First-principles data

[SCAN] ordered MgTe₀.₂₅Se₀.₇₅ (R3m, rhombohedral), (112̄0) surface plane, 4.3 Å slab (remark: doubtful: it includes the strain energy of another functional's geometry): surface energy = 0.40 J/m²
[MS2] ordered SnS₀.₅Se₀.₅ (R3̄m, rhombohedral), (112̄0) surface plane, 8.3 Å slab (remark: doubtful: it includes the strain energy of another functional's geometry): surface energy = 0.20 J/m²
[SevenNet-0+D3(BJ) (machine-learned potential)] theta-Al₂O₃, (110) surface plane, 8.6 Å slab: surface energy = 2.17 J/m² [measured: Al2O3 (phase not stated): mean surface energy 0.905 J/m² (polycrystal)]
[PET-MAD-S 1.6 (machine-learned potential)] ordered Cd₀.₅Zn₀.₅Se (P3m1, trigonal), (112̄0) surface plane, 6.2 Å slab: surface energy = 0.35 J/m²